{"compound": "ScMgCsSe₂S", "space_group": "No. 63", "system": "gap: HSE06", "method": "the Bethe-Salpeter equation (on r2SCAN's bands, from HSE06's gap)", "first bright exciton energy (based on the HSE06 gap) [eV]": 2.52}
{"compound": "Zn₁₇Rb₁₂GeS₂₄", "space_group": "No. 5", "method": "DFT-r2SCAN", "density [g cm⁻³]": 3.78, "formation energy with respect to competing phases [meV atom⁻¹]": 37, "cohesive energy [eV atom⁻¹]": 3.12}
{"compound": "Sr3SbBr3", "space_group": "Pmma", "system": "(001) surface", "method": "DFT-r2SCAN", "surface energy per unit area [J m⁻²]": 0.17}
{"compound": "ThBaP₂", "space_group": "No. 166", "method": "DFT-r2SCAN", "cell volume per atom [Å³ per atom]": 30.1}